| compound | symmetry | method | remark | result |
|---|---|---|---|---|
| tetragonal Sn (100) on top of trigonal Ge2Sb2Te5 (0001) | - | r2SCAN+rVV10 | - | shortest distance across 3.31 Å; interface dipole -0.182 eV |
| AcCu2Al5 | Immm | r2SCAN | - | bulk modulus 91 GPa |
| cubic Rb2Se (111)/cubic SrN2O6 (111) stack | - | r2SCAN+rVV10 with HSE06 band edges | - | valence offset (film less substrate) 4.78 eV; conduction offset (film less substrate) 1.63 eV |
| SrCd4Sn2 | Cmmm | r2SCAN | - | shear modulus 13 GPa; Young's modulus 35 GPa |
| trigonal GeO2 (10-10) on top of λ-NdBO3 (100), coincidence cell 2 | - | r2SCAN+rVV10 | - | shortest distance across 1.50 Å |
| I4/mmm Sm2O2Te(101) on P-3m1 La2O3(01-11) | - | r2SCAN+rVV10 with HSE06 band edges | 4f levels left out | valence offset (film less substrate) 2.45 eV; conduction offset (film less substrate) -0.802 eV |
| trigonal SrMg2Sb2 (0001)/TiO2 (101) [P42/mnm] stack, coincidence cell 3 | - | r2SCAN+rVV10 with HSE06 band edges | - | valence offset (film less substrate) 2.98 eV; conduction offset (film less substrate) 0.899 eV |
| trigonal Co2AlSi2 (0001)/anosovite-type Ta3N5 (001) stack | - | r2SCAN+rVV10 with HSE06 band edges | this method failed a lab check: a barrier's change between two metals on one substrate | electron barrier 0.168 eV; hole barrier 2.07 eV |
| cubic ZnS (111)B/trigonal Er2O2Se (0001) stack, coincidence cell 2 | - | r2SCAN+rVV10 with HSE06 band edges | 4f levels left out | valence offset (film less substrate) -1.56 eV; conduction offset (film less substrate) -1.13 eV |
| rhombohedral Bi3Se4 (0001) on top of ilmenite-type CaSnO3 (0001) | - | r2SCAN+rVV10 | - | shortest distance across 3.01 Å; interface dipole 0.506 eV |
| α-Al (110)/trigonal ThCu2P2 (0001) stack | - | r2SCAN+rVV10 with HSE06 band edges | this method failed a lab check: a barrier's change between two metals on one substrate | electron barrier -0.198 eV; hole barrier 0.548 eV |
| hexagonal Na3As (10-10) on top of tetragonal Zr3GeO8 (103) | - | r2SCAN+rVV10 | - | work of separation 1.37 J/m²; shortest distance across 2.18 Å; interface dipole -2.27 eV |